Calculated properties

Na₃LiNiRuO₆ (space group C2) by r2SCAN+U shifted to the HSE06 gap -> refractive index at 589 nm (at 7° from c) 2.17, refractive index at 589 nm (nearly perpendicular to the bc plane) 2.75, refractive index at 589 nm (along b) 2.77